{"formula": "CaYO2", "sg": "P4/mmm", "xc": "r2SCAN+rVV10", "magnetization M [μB/atom]": 0.00}